With PET-OMat-S (machine-learned potential), we obtain for vacancy-ordered double perovskite Cs2SnCl6 [Fm-3m] an energy of formation of -1.72 eV per atom.
With SevenNet-0 (machine-learned potential), we obtain for Sc2TaNbAuAg [Cm] (2 + 2 superlattice) an energy of formation of -0.21 eV per atom.
With GGA-PBEsol, we obtain for Ga3SbPAs [Pmm2] (1 + 1 superlattice) an energy of formation of -0.23 eV per atom.
Calculations on In2GaP3 [P3m1] with MACE-MPA-0 (machine-learned potential) yield an energy of formation of -0.27 eV per atom.
Calculations on Ti2TaVMo2 [Pmma] (2 + 2 superlattice) with GGA-PBE (remark: doubtful: it includes the strain energy of another functional's geometry) yield an energy of formation of 0.10 eV per atom.
Calculations on La3Lu [Imm2] with MACE-MPA-0 (machine-learned potential) yield an energy of formation of 0.03 eV per atom.
With MACE-MPA-0 (machine-learned potential), we obtain for Fe2PtB3 [Cmcm] (remark: not the ground state; doubtful: it relaxed to a cell whose proportions differ from the given one's by over 8%) an energy of formation of -0.12 eV per atom.
With r2SCAN+rVV10, we obtain for NbWSSe3 [Pmm2] an energy of formation of -0.88 eV per atom.
Calculations on PbHfO3 [P4mm] with SevenNet-l3i5+D3(BJ) (machine-learned potential) yield an energy of formation of -2.63 eV per atom.
Calculations on MnFeCo [I4mm] with LDA (remark: doubtful: it includes the strain energy of another functional's geometry) yield an energy of formation of 0.14 eV per atom.
Calculations on Fe2Sb2PS [Pm] with GGA-PBEsol yield an energy of formation of -0.35 eV per atom.
Calculations on Na2SiO3 [Cmc21] with r²SCAN (remark: doubtful: it includes the strain energy of another functional's geometry) yield an energy of formation of -2.59 eV per atom. Experimentally, it has a formation enthalpy of -1518.8 kJ/mol (298 K).
Calculations on MoWGe2Si2 [Cmmm] (1 + 1 superlattice) with WC (remark: doubtful: it includes the strain energy of another functional's geometry) yield an energy of formation of -0.28 eV per atom.
With GGA-PBEsol, we obtain for SrPbBiTaO6 [Cm] (1 + 1 superlattice) an energy of formation of -2.09 eV per atom.
With GGA-PBEsol, we obtain for ordered Ga0.75Al0.25Sb [Amm2] an energy of formation of -0.11 eV per atom.
With PET-OMat-S (machine-learned potential), we obtain for NiPd [P-6m2] (1 + 1 superlattice) an energy of formation of 0.08 eV per atom.
With PBE+D3(BJ), we obtain for HfSn3S8 [Cm] an energy of formation of -0.79 eV per atom.
With SCAN, we obtain for CoNiGeSi [Pm] (2 + 2 superlattice) (remark: doubtful: it includes the strain energy of another functional's geometry) an energy of formation of -0.36 eV per atom.
Calculations on Zn4SeSTe2 [P3m1] (2 + 2 superlattice) with GGA-PBE yield an energy of formation of -0.56 eV per atom.
Calculations on HgZnSSe [R3m] with PBE+D3(BJ) yield an energy of formation of -0.45 eV per atom.
With PET-OMat-S (machine-learned potential), we obtain for Rb2Li2SeS [P21/m] (2 + 2 superlattice) an energy of formation of -1.19 eV per atom.
Calculations on Zr2NbNiSi4 [Pm] with GGA-PBE yield an energy of formation of -0.59 eV per atom.
Calculations on AlBNP [P-6m2] with LDA (remark: doubtful: it includes the strain energy of another functional's geometry) yield an energy of formation of -0.58 eV per atom.
With PET-OMAD-S (machine-learned potential), we obtain for SnPbCSi [Pm] (4 + 4 superlattice) an energy of formation of 0.87 eV per atom.
Calculations on La6LuSc [Pmm2] (1 + 1 superlattice) with r2SCAN+SOC (remark: doubtful: it includes the strain energy of another functional's geometry) yield an energy of formation of 0.05 eV per atom.
With rSCAN, we obtain for ordered CoGe0.5Si0.5 [Pmn21] (remark: doubtful: it includes the strain energy of another functional's geometry) an energy of formation of -0.24 eV per atom.
With GGA-PBEsol, we obtain for RbNaLi2Se4 [P-6m2] (1 + 1 superlattice) an energy of formation of -0.72 eV per atom.
With LDA, we obtain for TaNb5N6 [P-62m] (remark: doubtful: it includes the strain energy of another functional's geometry) an energy of formation of -1.54 eV per atom.
Calculations on Sr2TaSnO6 [P4/mmm] with r²SCAN yield an energy of formation of -2.79 eV per atom.
Calculations on InGaAl2AsP2Sb [Pm] (2 + 2 superlattice) with PET-MAD-S 1.6 (machine-learned potential) yield an energy of formation of -0.41 eV per atom.
Calculations on MnFeCo2Pt2Ni2 [Pmmm] (2 + 2 superlattice) with BLYP yield an energy of formation of -0.16 eV per atom.
With MACE-MPA-0 (machine-learned potential), we obtain for RbNbO3 [P4mm] an energy of formation of -2.55 eV per atom.